Calculated properties

[DFT-r2SCAN] Na2RuF6 (P4_2/mnm): cell volume per atom = 13.8 A^3/atom